Calculated properties

Task: estimate the r²SCAN+rVV10 result for Nb incorporated on the Pt sublattice in Cu3Au-type MnPt3 (1 of 24 replaced).
Answer: near-Fermi-level density of states (DOS, window half-width ≈ 0.4 eV) 0.574 states/eV per atom, spin polarisation of the electronic states near the Fermi level 10.64 % and largest local spin magnetic moment μ_spin 4.115 μB

Task: estimate the PET-MAD-S 1.6 (machine-learned potential) result for a neutral vacancy on the Bi sublattice (site 1 of 2) in Bi5Ca8S (I-4, #82) (relative to the pure elements, supercell of 28 atoms).
Answer: formation enthalpy 1.81 eV

Task: estimate the HSE result for Si incorporated on the P sublattice in chalcopyrite CdGeP2 (I-42d, #122) (with 6.25% silicon).
Answer: calculated max. energy gap near E_F 0.849 eV, calculated ε(lowest unoccupied) − ε(highest occupied) 0.444 eV, cell spin magnetic moment 1 μB and largest local spin magnetic moment μ_spin 0.261 μB
Experimentally, undoped CdGeP2 (chalcopyrite, I-42d) has a band gap of 1.8 eV (298 K).

Q: What does HSE06+D3 give for AuInTe2 (Pccm, #49)?
A: The calculated E_g is 1.39 eV.